Simulation summary

formula & space group & system & theory & surface energy [J/m²] \\
\hline
Ta-V-Fe compound Ta$_2$VFe$_3$ & P6$_3$/mmc & (10$\bar{1}$0) slab, 8.4 Å film & PET-OMat-S (machine-learned potential) & 2.86 \\
bismuth indium oxide (BiInO$_3$) & R3c & (11$\bar{2}$0) slab, 8.8 Å film & MACE-MPA-0 (machine-learned potential) & 0.84 \\